VTeI (space group P21/m); HSEsol (remark: doubtful: the run may have ended in a false, metastable or unconverged electronic or spin state); calculated band gap Eg: 0.97 eV
Li2IrI6 (space group P-31m); rVV10; formation energy from the elements: -0.91 eV/atom